DFT results

## tetragonal Ba2Pt3CuSb4 (P-4m2, no. 115)
r2SCAN results
Re(ε) at 633 nm: 0.05
dielectric loss factor ε″ at 633 nm wavelength: 9.7

## quaternary Heusler TiFeCoAl
r2SCAN results
rate of change of the band gap with pressure: 3.1 meV/GPa
calculated volumetric deformation potential of the energy gap: -0.64 eV
calculated hydrostatic deformation potential of the lowest direct gap (dE/d ln V): -0.67 eV
bulk modulus under hydrostatic loading: 207 GPa

## tetragonal CaYCu2 (P4/mmm, no. 123)
r2SCAN results
width of the hyperbolic region: 0.00 eV
interband ε2 averaged over 800–2500 nm: 25

## Rh2IrPt (R-3m)
r2SCAN results
volume per atom: 14.2 Å³/atom

## B1 cadmium telluride
HSE06 results
calculated bandgap: 0.00 eV
experiment: CdTe (phase not stated): band gap 1.5 eV (rounded value)

## orthorhombic Hf5ZrZn6 (Immm, no. 71)
r2SCAN results
worst-axis resistivity scaling figure of merit ρ0 × λ: 40.1 ×10⁻¹⁶ Ω m²

## monoclinic Ta6Mo2Rh (C2/m, no. 12)
r2SCAN results
imaginary part of the interband dielectric function at 0.5 eV: 89
imaginary part of the interband dielectric function at 0.75 eV: 43
imaginary part of the interband dielectric function at 1 eV: 36
imaginary part of the interband dielectric function at 1.25 eV: 33
imaginary part of the interband dielectric function at 1.5 eV: 38
imaginary part of the interband dielectric function at 2 eV: 35

## orthorhombic MgNiAs (Pnma, no. 62)
r2SCAN results
calculated bandgap: 0.00 eV

## Zr2NiSi2 (C2/m)
r2SCAN results
lightness (L*): 75
color coordinate a*: 2
b* (CIELAB color): 4
CIELAB chroma C*: 4

## C8H6Br2Cl2CuN4 (P21/c)
r2SCAN+rVV10 results
per-atom electron population of the occupied Cu(3d) states: 9.4
band center ε_3d − E_VBM of occupied Cu states: -2.34 eV
per-atom electron population of the occupied C(2p) states: 2.4
band center ε_2p − E_VBM of occupied C states: -5.94 eV
per-atom electron population of the occupied N(2p) states: 3.4
band center ε_2p − E_VBM of occupied N states: -5.13 eV

## trigonal PdPt2Sn6 (P-3m1, no. 164)
r2SCAN results
E_f: -0.40 eV/atom

## TlHSO4 (P21/c)
r2SCAN+rVV10 results
per-atom electron population of the occupied Tl(6s) states: 1.9
band center ε_6s − E_VBM of occupied Tl states: -1.79 eV
per-atom electron population of the occupied Tl(6p) states: 0.5
band center ε_6p − E_VBM of occupied Tl states: -3.84 eV
per-atom electron population of the occupied H(1s) states: 0.4
band center ε_1s − E_VBM of occupied H states: -8.45 eV